Q: What does LDA give for Ti4N4SO [Cm] (remark: doubtful: it includes the strain energy of another functional's geometry)?
A: The ΔHf is -1.78 eV/atom.

Q: What does r²SCAN give for the point defect Cu_{Pt} in L12 Pt3In [Pm-3m] (sublattice concentration 1/24)?
A: The substitution energy is 0.12 eV.